When Mn2MoB4 (100) in Immm (6.0-Å-thick slab) is calculated with hybrid DFT (HSE06), the computed electronic band gap is 0.0 eV.
When a (010) slab of strontium titanate (SrTiO3) in P2_1/m (3.8-Å-thick slab) is calculated with HSE12s, the computed electronic band gap is 5.3 eV. Experimentally, bulk SrTiO3 (cubic perovskite, Pm-3m) has a band gap of 3.1 eV.
When WTa2B2 (100) in P4/mbm (18.2-Å-thick slab) is calculated with hybrid DFT (HSE06), the computed electronic band gap is 0.0 eV.
We ran hybrid DFT (HSE06) on OsHfAs (10-10) in P-62m (16.9-Å-thick slab) and found that its computed electronic band gap is 0.0 eV. As measured, bulk OsHfAs (C22 (Fe2P type), P-62m) has a band gap of 0 eV (a metal, no gap).
When FeNbGe (100) in Pnma (12.5-Å-thick slab) is calculated with r2SCAN+rVV10, the computed electronic band gap is 0.0 eV.
We ran hybrid DFT (HSE06) on NiPd2Pt2Fe4 (100) in C2/m (16.1-Å-thick slab) and found that its computed electronic band gap is 0.0 eV.
We ran EV93 on antimony trisulfide (Sb2S3) in P2_1/m and found that its computed electronic band gap is 1.2 eV. In experiments on Sb2S3 (stibnite, Pnma), the band gap is 1.72 eV.
When the (100) surface of Rb2PdH4 in I4/mmm (9.0 Å film) is calculated with r2SCAN+rVV10, the computed electronic band gap is 2.9 eV.